Calculations on Na₄Pd₃AuPb₄ [No. 21] with DFT-PBEsol yield a mean interatomic distance between palladium and its 10 nearest neighbouring atoms of 2.911 Å.